LDA on r2SCAN+rVV10 geometries run on wurtzite-structured AlN(0001) thin film with ruthenium (0001) top and bottom electrodes shorted together, 8 cation planes thick, hcp Ru strained to fit the film, abrupt single-domain model, with 2/3 N added for each outermost cation at its top interface (remark: not checked against measurements) finished: average electron barrier of the two contacts, poled up minus poled down = 0.55 eV, net energy change on reversing the polarization from down to up = -1.53 J m⁻²